Task: estimate the DD-r2SCANH with spin-orbit coupling result for Na2PbI4 [I4/mmm].
Answer: lowest direct band-to-band transition energy minus band gap in DD-r2SCANH 0.00 eV

Q: What does DFT-r2SCAN give for U<sub>3</sub>O<sub>10</sub>H<sub>2</sub> [P-1, No. 2]?
A: The formation energy per atom is -2.80 eV atom⁻¹.